First-principles data

Formula, Symmetry, System, Theory, Ionization energy [eV]
In4AlPSb4, Imm2, "(010) surface, 11.2 Å film", r²SCAN, 4.69
In3As2Sb, Cmc21, "(010) surface, 11.4 Å film", HSE06, 5.10
Al5P2As3, C2, "(100) surface, 13.3 Å film", r2SCAN+D4, 5.12
(100) NpAsS surface, P4/nmm, 5.7-Å-thick slab, MS1, 3.95